Simulation summary

the reaction Ir(C2H4)2(Cp)* + O* → Ir(C2H4)2* + cyclo[CH(O)CHCHCHCH]* on Ir(100) by harmonic transition-state theory on r2SCAN+rVV10//rev-vdW-DF2 (remark: the same calculation in rev-vdW-DF2 missed its lab check on barriers; a bond is so stretched that an adsorbate may be little more than its pieces; the path may rise further; only an estimate, as no saddle converged) => log10(k_rev/s⁻¹) at 300 °C, per site at unit coverages -21.3
SiHCl3* → SiHCl2* + Cl* on Br-precovered, Si-terminated tetragonal WSi2(112) (6.4 Br/nm²), 1.24 nm² cell by harmonic transition-state theory on optB88-vdW//rev-vdW-DF2 (remark: the same calculation in rev-vdW-DF2 missed its lab check on clean surfaces' barriers; the surface itself rearranges; the layer rearranges into a higher form than its reference, and a lower one may exist; the layer has a lower arrangement that the search missed; the barrier may be too high, as the path starts above the reactants' lowest state) => log10(k_rev/s⁻¹) at 300 °C, per site at unit coverages -2.3
reaction of adsorbed RuCl2(CO)3 with adsorbed AlH3 to form adsorbed RuCl(CO)3 and AlH3Cl on Ru(0001) by harmonic transition-state theory on r2SCAN+rVV10//rev-vdW-DF2 (remark: the same calculation in rev-vdW-DF2 missed its lab check on barriers; a ligand is bound by another atom than usual; the saddle has no imaginary mode on a rigid slab; the saddle is mainly another motion than the bond's breaking) => log10(k_rev/s⁻¹) at 300 °C, per site at unit coverages -1.4
elementary step CH2F2* + * → CHF2* + H* on Rh(100) by harmonic transition-state theory on RPBE//rev-vdW-DF2 => log10(k_rev/s⁻¹) at 300 °C, per site at unit coverages 6.3, common logarithm of the reaction probability per molecule striking the surface from the gas at 300 °C -9.8
the reaction Si3H8* + I* → SiH3SiH2SiH2* + HI* on Si-terminated TaSi2(10-12) precovered with 6.5 I per nm², 1.53 nm² cell by harmonic transition-state theory on r2SCAN+rVV10//rev-vdW-DF2 (remark: the same calculation in rev-vdW-DF2 missed its lab check on clean surfaces' barriers; the surface itself rearranges; an adsorbed state may be short-lived; the barrier may be too high, as the path starts above the reactants' lowest state; the layer rearranges into a higher form than its reference, and a lower one may exist; the search may have missed a lower arrangement of the layer; a lower path, on which other bonds change too, may exist) => log10(k_rev/s⁻¹) at 300 °C, per site at unit coverages 0.5
the reaction Mo(CH2CHCH2)Cp(CO)2* + H* → Mo(CH2CHCH2)(CO)2* + CpH* on Mo(321) by harmonic transition-state theory on r2SCAN+rVV10//rev-vdW-DF2 (remark: the same calculation in rev-vdW-DF2 missed its lab check on barriers; the barrier may be far too high, as the path may not begin at the reactant's lowest pose; only an estimate, as no saddle converged) => log10(k_rev/s⁻¹) at 300 °C, per site at unit coverages -2.5
reaction Sc(cyclo[C(CH2)CHCHCHCH])(MeCp)2* → Sc(MeCp)2* + cyclo[C(CH2)CHCHCHCH]* on Sc/Si-terminated ScSi(010) (axes c < a < b) by harmonic transition-state theory on optB88-vdW//rev-vdW-DF2 (remark: the same calculation in rev-vdW-DF2 missed its lab check on barriers) => log10(k_rev/s⁻¹) at 300 °C, per site at unit coverages 6.0
reaction Al(EtCp)Cl2* → AlCl2* + (EtCp)* on Al/Ru-terminated RuAl(110) by harmonic transition-state theory on rev-vdW-DF2 (remark: this method missed its lab check on barriers) => log10(k_rev/s⁻¹) at 300 °C, per site at unit coverages 9.7, common logarithm of the reaction probability per molecule striking the surface from the gas at 300 °C 0.0
acac* → CH3C(O)CC(CH3)O* + H* step on the Co/Si-terminated (110) facet of CoSi2, acac: acetylacetonate by harmonic transition-state theory on optB88-vdW//rev-vdW-DF2 (remark: the same calculation in rev-vdW-DF2 missed its lab check on barriers; the surface itself rearranges) => log10(k_rev/s⁻¹) at 300 °C, per site at unit coverages 9.4
reaction SiH3CH3* → CH3* + SiH3* on Si-terminated IrSi(011) (axes b < a < c) precovered with 8.9 CH3 per nm², 1.57 nm² cell by harmonic transition-state theory on RPBE//rev-vdW-DF2 (remark: the layer has a lower arrangement that the search missed; the barrier may be too high, as the path starts above the reactants' lowest state; counts from the reactant's rearranged layer; the top may be too high, as its layer is in a higher form than the reactant's; the barrier may be too low, as DFT didn't follow the whole path) => log10(k_rev/s⁻¹) at 300 °C, per site at unit coverages 0.2, log10 of the reactive sticking probability at 300 °C, assuming no blocking by the layer -34.7
reaction Ni(cyclo[C(CHCH3)CHCHCHCH])(EtCp)* → Ni(EtCp)* + cyclo[C(CHCH3)CHCHCHCH]* on Al-terminated NiAl(100) by harmonic transition-state theory on RPBE//rev-vdW-DF2 => log10(k_rev/s⁻¹) at 300 °C, per site at unit coverages -3.9
SiH3F(ads) → SiH2F(ads) + H(ads) on NiSi(010) (Ni/Si termination, b < a < c) by harmonic transition-state theory on r2SCAN+rVV10//rev-vdW-DF2 (remark: the same calculation in rev-vdW-DF2 missed its lab check on barriers; a bond is so stretched that an adsorbate may be little more than its pieces; the barrier may be too low, as DFT didn't follow the whole path) => log10(k_rev/s⁻¹) at 300 °C, per site at unit coverages 4.1
reaction Al(CH3CH(CH2)CH3)3* + ZrCp2Cl2* → Al(CH3CH(CH2)CH3)3Cl* + ZrCp2Cl* on Al-terminated D023-ZrAl3(110) by harmonic transition-state theory on RPBE//rev-vdW-DF2 (remark: a reactant or product has no intact minimum) => log10(k_rev/s⁻¹) at 300 °C, per site at unit coverages -7.8
SiH2Cl2(ads) → SiH2Cl(ads) + Cl(ads) on Mo3Si(110) (Si termination, Si precoverage 8.9 nm⁻²), 1.35 nm² cell by harmonic transition-state theory on RPBE//rev-vdW-DF2 => log10(k_rev/s⁻¹) at 300 °C, per site at unit coverages 1.7, common logarithm of the reaction probability per molecule striking the surface from the gas at 300 °C -12.4
surface reaction Co(CH2CHCH2)(CO)_ads → Co(CO)_ads + CH2CHCH2_ads over Co(0001) by harmonic transition-state theory on rev-vdW-DF2 (remark: this method missed its lab check on barriers; a ligand is bound by another atom than usual; DFT didn't follow the whole path) => log10(k_rev/s⁻¹) at 300 °C, per site at unit coverages 8.4
surface reaction WF6(ads) + Al(ads) → WF5(ads) + AlF(ads) on W(110) by harmonic transition-state theory on optB88-vdW//rev-vdW-DF2 (remark: the same calculation in rev-vdW-DF2 missed its lab check on barriers; the saddle is only one stage's, and another may be higher; DFT didn't follow the whole path) => log10(k_rev/s⁻¹) at 300 °C, per site at unit coverages -12.2
SiHCl3* → SiHCl2* + Cl* over RuSi(110) in the CsCl structure type, Ru/Si-terminated, carrying 6.2 CO/nm², 0.97 nm² cell by harmonic transition-state theory on optB88-vdW//rev-vdW-DF2 (remark: the same calculation in rev-vdW-DF2 missed its lab check on clean surfaces' barriers; the surface itself rearranges; DFT didn't follow the whole path) => log10(k_rev/s⁻¹) at 300 °C, per site at unit coverages -5.2
reaction Si2H6* → SiH3SiH2* + H* on Si-terminated MnP-type RhSi(011) (axes b < a < c) precovered with 4.4 CH2CHCH2 per nm², 1.58 nm² cell by harmonic transition-state theory on rev-vdW-DF2 (remark: this method missed its lab check on clean surfaces' barriers; the layer rearranges into a higher form than its reference, and a lower one may exist; the barrier may be too high, as the path starts above the reactants' lowest state; the saddle is mainly another motion than the bond's breaking) => log10(k_rev/s⁻¹) at 300 °C, per site at unit coverages -5.1
HI* → H* + I* on Si-terminated tetragonal MoSi2(112) with 14.5 preadsorbed O atoms per nm², 1.24 nm² cell by harmonic transition-state theory on optB88-vdW//rev-vdW-DF2 (remark: the same calculation in rev-vdW-DF2 missed its lab check on clean surfaces' barriers; the surface itself rearranges; the layer rearranges into a lower form than its reference; the layer has a lower arrangement that the search missed; may include a further rebuilding of the surface) => log10(k_rev/s⁻¹) at 300 °C, per site at unit coverages -8.1
SiH3Cl* scission to SiH3* + Cl* over Ni-terminated δ-phase Ni2Si (100) (lattice axes b < a < c) carrying 2.9 preadsorbed PF3 per nm², 1.05 nm² cell by harmonic transition-state theory on optB88-vdW//rev-vdW-DF2 (remark: the same calculation in rev-vdW-DF2 missed its lab check on clean surfaces' barriers; the layer rearranges into a higher form than its reference, and a lower one may exist; the barrier may be too high, as the path starts above the reactants' lowest state) => log10(k_rev/s⁻¹) at 300 °C, per site at unit coverages 4.5
the reaction CH3C* → CH2C* + H* on Al/Cu-terminated θ-CuAl2(101) by harmonic transition-state theory on rev-vdW-DF2 (remark: this method missed its lab check on barriers; the surface itself rearranges) => log10(k_rev/s⁻¹) at 300 °C, per site at unit coverages 5.1
*Mo(NH3)(PF3)4 → *Mo(PF3)4 + *NH3 on β-Mo2N(001) (Mo/N-terminated) by harmonic transition-state theory on r2SCAN+rVV10//rev-vdW-DF2 (remark: the same calculation in rev-vdW-DF2 missed its lab check on barriers; the program warned about an electronic state; further bonds break past the saddle) => log10(k_rev/s⁻¹) at 300 °C, per site at unit coverages -5.7
reaction Al(CH3CH(CH2)CH3)(EtCp)* → Al(EtCp)* + CH3CH(CH2)CH3* on Al-terminated Ni2Al3(10-11) by harmonic transition-state theory on RPBE//rev-vdW-DF2 => log10(k_rev/s⁻¹) at 300 °C, per site at unit coverages -0.8
SiH2I2* dissociation to SiHI2* and H* on the Co/Si-terminated CoSi(100) surface at a preadsorbed Cl coverage of 8.5 nm⁻², 1.17 nm² cell by harmonic transition-state theory on r2SCAN+rVV10//rev-vdW-DF2 (remark: the same calculation in rev-vdW-DF2 missed its lab check on clean surfaces' barriers; the surface itself rearranges; the layer rearranges into a higher form than its reference, and a lower one may exist; the slab's lower magnetic state isn't used) => log10(k_rev/s⁻¹) at 300 °C, per site at unit coverages 9.0